monoclinic BrCY in C2/m, ultrathin sheet, 2 layers
functional: vdW-DF-cx
computed band gap: 0.00 eV
measured: bulk BrCY (C2/m): band gap 0 eV (a metal, no gap)

cubic palladium diantimonide in Pa-3, neutral Sb-on-Pd antisite defect (Sb_Pd), 24-atom cell, Pd-rich
functional: PBEsol
formation energy: 2.65 eV

trigonal CrN3Ti2 in P-3m1, W atom occupying a Ti lattice site (W_Ti), 25% W
functional: PBE
density of states within about 0.4 eV of the Fermi level: 0.463 states/eV per atom
spin polarisation near the Fermi level: -3.77 %
net spin moment of the cell: 4.394 μB
largest spin moment on one atom: 2.386 μB

Bi2InSbTe6, sheet
functional: HSE06
remark: doubtful
electron affinity: 4.61 eV

wurtzite aluminum phosphide (10-10) surface, 13.4 Å film
functional: HSE06@PBE
computed band gap: 2.49 eV
measured: bulk AlP (F-43m): band gap 2.5 eV (0 K)

monoclinic GeSe6Sn2 in C2/m, ultrathin sheet, 2 layers
functional: PBE+D3
computed band gap: 0.25 eV

rhombohedral In3O6Sc in R3
functional: PBEsol
computed widest gap near the Fermi level: 1.917 eV
computed gap between filled and empty levels: 1.917 eV

hexagonal As3NSi3 (0001) surface in P6_3/m, 5.7 Å film
functional: PBEsol+D3(BJ)
computed band gap: 0.99 eV

rhombohedral PbSSeSn (11-20) surface in R3m, 6.3 Å film
functional: rVV10
remark: doubtful: it includes the strain energy of another functional's geometry
surface energy: 0.59 J/m²

monoclinic FeNi (1 0 0) surface in C2/m, 8.2 Å film
functional: PBE
mean distance to the nearest neighbour: 2.454 Å
distance between the film's outermost nuclei: 6.092 Å
shortest distance between two atoms: 2.451 Å

cubic CdLu4Ni in F-43m, neutral Lu vacancy (V_Lu) (next to 2 Ni), 24-atom cell, from the pure elements
functional: SevenNet-l3i5+D3(BJ) (machine-learned potential)
formation energy: 2.06 eV

orthorhombic GeNiPdSi (1 0 0) surface in Pmn2_1, 6.9 Å film
functional: BLYP
density of states within about 0.2 eV of the Fermi level: 0.430 states/eV per atom

tetragonal lutetium nickel borocarbide (1 0 0) surface in I4/mmm, 5.1 Å film
functional: MS2
density of states within about 0.2 eV of the Fermi level: 0.509 states/eV per atom

InGa3AlBP6 in P1
functional: r2SCAN
static dielectric constant: 11.5

alpha-CsCl in Pm-3m, (110) surface, 11.5 Å film
functional: PBEsol
remark: doubtful
mean distance to the nearest neighbour: 3.465 Å

hexagonal MnMoN2 (11-20) surface in P6_3/mmc, 4.2 Å film
functional: r2SCAN
remark: doubtful: it includes the strain energy of another functional's geometry
surface energy: 2.82 J/m²

orthorhombic AsIn3PSb (0 1 0) surface in Imm2, 8.7 Å film
functional: PBEsol
ionization energy: 4.70 eV

TiTaSi4 in Amm2, (010) surface, 7.1 Å film
functional: PBEsol
mean distance to the nearest neighbour: 2.467 Å
distance between the film's outermost nuclei: 5.808 Å
shortest distance between two atoms: 2.367 Å

SiGe7 in Cm, neutral Ge vacancy (site 6 of 7), 32-atom cell
functional: MS2
density of states within about 0.4 eV of the Fermi level: 0.138 states/eV per atom

tetragonal CdFeO2 in I4_122
functional: PET-OMat-S (machine-learned potential)
highest zone-centre vibration of the computed cell: 550.9 cm⁻¹

γ-TiCu in P4/nmm, (001) surface, 11.7 Å film
functional: PBEsol
surface energy: 2.73 J/m²

rhombohedral Bi2SnZn in R3m, neutral Bi vacancy (V_Bi) (next to 3 Sn and 1 Zn), 28-atom cell
functional: PBE
density of states within about 0.4 eV of the Fermi level: 0.388 states/eV per atom

rhombohedral BCr2LaO6 in R32, neutral Cr-on-La antisite defect (Cr_La), 40-atom cell
functional: WC
computed widest gap near the Fermi level: 0.682 eV
computed gap between filled and empty levels: 0.682 eV

orthorhombic antimony selenoiodide in Pnma
functional: PBEsol
formation energy: -0.41 eV per atom
measured: formation enthalpy -0.322 eV/atom (vapour pressure measurement)